First-principles data

The (0001) surface of Fe3Ni2 in R-3m (8.1 Å film) was studied in WC, where its density of states within about 0.2 eV of the Fermi energy equals 1.269 states/eV per atom, its electron spin polarization in an energy window around EF equals -72.99 % and its maximum site-projected spin moment equals 3.260 Bohr magnetons. Within PET-OMat-S (machine-learned potential), the neutral Hg vacancy (next to 1 S and 3 Te) in ordered HgS0.5Te0.5 in P63mc (32-site supercell, all Δμ = 0 relative to the elemental phases) is found to have an E_form of 1.2 eV. As substituting for Ge (next to 2 Ge, 1 Ir and 5 Pt) in IrPt3Ge2Si2 in Pm (25% As) was studied in DFT-r2SCAN, where its density of states within about 0.4 eV of the Fermi energy equals 0.280 states/eV per atom. Within DFT-PBEsol, the (001) surface of MnFe2Ni3 in P2/m (12.2 Å film) is found to have a net spin moment of 1.6 Bohr magnetons per atom. A 2D form of MoSTe in P3m1 (2-layer) was studied in DFT (LDA) (remark: doubtful), where its electron affinity (EA) equals 6.0 eV. Within DFT-PBEsol, N substituting for C (4-fold site) in InAl3C3 in P-6m2 (16.7% N) is found to have a density of states within about 0.4 eV of the Fermi energy of 0.237 states/eV per atom. Within r2SCAN+rVV10, a (010)-oriented BiSn3Ni3 surface in Cm (4.1 Å thick film) (remark: doubtful: it includes the strain energy of another functional's geometry) is found to have an E_surf of 1.1 J/m2. Within DFT (LDA), TiZrMo2O8 in C222 is found to have a net spin moment of 0.3 Bohr magnetons per atom.